According to PBEsol+D3(BJ), ordered In<sub>0.25</sub>Ga<sub>0.75</sub>Te<sub>0.25</sub>Se<sub>0.75</sub> (P3m1, No. 156) (-2.4% biaxial strain in the (0001) plane) has an electron effective mass m* of 0.10 m₀.

According to mBJ, Ga<sub>2</sub>InN<sub>3</sub> (R3, No. 146) has an electron effective mass m* of 0.19 m₀.